First-principles data

DFT-r2SCAN predicts that BaSe4Y2 (Pnma) has a lattice contribution to the thermal conductivity at 300 K, maximized over direction (Boltzmann equation, r2SCAN functional) of 3.68 W m-1 K-1.

DFT-r2SCAN predicts that Ba9CN10Nb2O (P-1) has a lattice contribution to the thermal conductivity at 300 K, maximized over direction (Boltzmann equation, r2SCAN functional) of 0.97 W m-1 K-1.

r²SCAN+rVV10 predicts that B3 CaSe has a lattice contribution to the thermal conductivity at 300 K, maximized over direction (Boltzmann equation, r2SCAN functional) of 6.77 W m-1 K-1.

DFT-r2SCAN gives Hf3O8Sn (P-1) (temperature: 300) a lattice contribution to the thermal conductivity at 300 K, maximized over direction (Boltzmann equation, r2SCAN functional) of 6.68 W m-1 K-1, a mean κ_lat at 300 K with no phonon–isotope scattering (r2SCAN phonon BTE) of 6.15 W m-1 K-1, a four-phonon scattering fraction for heat-carrying modes at 300 K from the Boltzmann transport equation with r2SCAN of 7.0 %, a mean free path above which phonons carry half of the heat at 300 K (Boltzmann transport, r²SCAN) of 35.1 nm, a phononic thermal conductivity κ_ph parallel to the crystallographic a axis at 300 K from the BTE at the r2SCAN level of 5.71 W m-1 K-1 and a b-axis lattice thermal conductivity at 300 K from the Boltzmann transport equation with r2SCAN of 5.64 W m-1 K-1.

DFT-r2SCAN gives LiLuSTe (P3m1) a lattice contribution to the thermal conductivity at 300 K, maximized over direction (Boltzmann equation, r2SCAN functional) of 11.73 W m-1 K-1.

DFT-r2SCAN predicts that B2BaGa2O7 (Cmcm) has a lattice contribution to the thermal conductivity at 300 K, maximized over direction (Boltzmann equation, r2SCAN functional) of 4.77 W m-1 K-1.

DFT-r2SCAN predicts that Ga2Mg3Se6 (C2) (temperature: 300) has a lattice contribution to the thermal conductivity at 300 K, maximized over direction (Boltzmann equation, r2SCAN functional) of 7.61 W m-1 K-1, a mean κ_lat at 300 K with no phonon–isotope scattering (r2SCAN phonon BTE) of 6.72 W m-1 K-1, a four-phonon scattering fraction for heat-carrying modes at 300 K from the Boltzmann transport equation with r2SCAN of 8.0 %, a mean free path above which phonons carry half of the heat at 300 K (Boltzmann transport, r²SCAN) of 90.7 nm, a phononic thermal conductivity κ_ph parallel to the crystallographic a axis at 300 K from the BTE at the r2SCAN level of 5.79 W m-1 K-1 and a b-axis lattice thermal conductivity at 300 K from the Boltzmann transport equation with r2SCAN of 6.36 W m-1 K-1.

DFT-r2SCAN predicts that O7Ti2Zn3 (Cmc21) has a lattice contribution to the thermal conductivity at 300 K, maximized over direction (Boltzmann equation, r2SCAN functional) of 3.08 W m-1 K-1.

DFT-r2SCAN gives OSeSr2 (Pmmn) a lattice contribution to the thermal conductivity at 300 K, maximized over direction (Boltzmann equation, r2SCAN functional) of 4.44 W m-1 K-1.

DFT-r2SCAN predicts that BMg2N3Zn (P63/mmc) has a lattice contribution to the thermal conductivity at 300 K, maximized over direction (Boltzmann equation, r2SCAN functional) of 38.89 W m-1 K-1.

DFT-r2SCAN predicts that chalcopyrite MgSiP2 (I-42d) has a lattice contribution to the thermal conductivity at 300 K, maximized over direction (Boltzmann equation, r2SCAN functional) of 26.58 W m-1 K-1.

DFT-r2SCAN gives Ce2O6Th (Immm) a lattice contribution to the thermal conductivity at 300 K, maximized over direction (Boltzmann equation, r2SCAN functional) of 9.70 W m-1 K-1.